First-principles data

RPBE at r2SCAN's lattice gives N on the Si site in beta-Si₃N₄ (charge +1, Cs symmetry) an average distance between the defect N atom and 4 neighboring N atoms of 1.529 Å.